DFT results

- NiRuF6 (space group P312): PET-OMat-S (machine-learned potential) volume per atom 12.2 A^3/atom
- Al6VTa (space group Cmmm, #65), -2% equibiaxial strain in (010): r2SCAN volume per atom 14.5 A^3/atom